Calculated properties

Q: What does r²SCAN give for orthorhombic HfZrCu (Cmcm, no. 63)?
A: The reflection dip wavelength λ$_{dip}$ is 570 nm and the reflectivity at the bottom of the spectral dip is 53 %.

Task: estimate the r²SCAN result for tetragonal CaY$_{2}$Mg (P4mm, no. 99).
Answer: reflection dip wavelength λ$_{dip}$ 630 nm and reflectivity at the bottom of the spectral dip 54 %

Task: estimate the r²SCAN result for orthorhombic Yb$_{2}$Au (Pnma, no. 62).
Answer: reflection dip wavelength λ$_{dip}$ 720 nm and reflectivity at the bottom of the spectral dip 55 %

Task: estimate the r2SCAN+rVV10 result for orthorhombic TaTe$_{3}$ (Cmcm, no. 63).
Answer: reflection dip wavelength λ$_{dip}$ 700 nm and reflectivity at the bottom of the spectral dip 40 %

Task: estimate the r²SCAN result for orthorhombic Ba$_{2}$PdAuAl$_{4}$ (Amm2, no. 38).
Answer: reflection dip wavelength λ$_{dip}$ 410 nm and reflectivity at the bottom of the spectral dip 38 %

Task: estimate the r²SCAN result for orthorhombic Nb$_{6}$ZnIn (Cmmm, no. 65).
Answer: reflection dip wavelength λ$_{dip}$ 420 nm and reflectivity at the bottom of the spectral dip 54 %

Task: estimate the r²SCAN result for monoclinic Ba$_{2}$Ir$_{2}$Si$_{2}$B (C2/m, no. 12).
Answer: reflection dip wavelength λ$_{dip}$ 520 nm and reflectivity at the bottom of the spectral dip 34 %

Q: What does r2SCAN+U give for tetragonal BaYNiO$_{4}$ (I4mm, no. 107)?
A: The reflection dip wavelength λ$_{dip}$ is 440 nm and the reflectivity at the bottom of the spectral dip is 10 %.

Task: estimate the r²SCAN result for hexagonal CaAlGe (P-6m2, no. 187).
Answer: reflection dip wavelength λ$_{dip}$ 430 nm and reflectivity at the bottom of the spectral dip 42 %

Q: What does r²SCAN give for orthorhombic Pt$_{2}$InSn (Pmmn, no. 59)?
A: The reflection dip wavelength λ$_{dip}$ is 480 nm and the reflectivity at the bottom of the spectral dip is 43 %.

Q: What does r²SCAN give for Sc6Zn23Si (Fm-3m)?
A: The reflection dip wavelength λ$_{dip}$ is 510 nm and the reflectivity at the bottom of the spectral dip is 51 %.

Q: What does r²SCAN give for CaZn3Al (I4mm)?
A: The reflection dip wavelength λ$_{dip}$ is 420 nm and the reflectivity at the bottom of the spectral dip is 46 %.